Compound  Space group  System  Functional  ΔE$_{sub}$ [eV]
trigonal ZrNbTe$_4$  P$\bar{3}$m1  Cr-on-Nb substitution ($\mathrm{Cr_{Nb}}$), sublattice concentration 1/4  rVV10  0.74
orthorhombic SrCu$_2$O$_3$  Cmmm  Ce-on-Sr substitution ($\mathrm{Ce_{Sr}}$), sublattice concentration 1/6  GGA-PBEsol  -2.01